Ag1 Ba2 O4 Sc1 (#123) by HSE06 => calculated least direct gap 3.30 eV, calculated band gap with spin-orbit coupling 3.11 eV